Q: What does PBEsol give for Mg3Ga2O6 [R3m] (-2.4% biaxial strain in the (0001) plane, other dimensions held)?
A: The energy relative to the unstrained structure is 15.72 meV per atom and the mean in-plane stress σ_∥ (positive = tensile) is -9.999 GPa.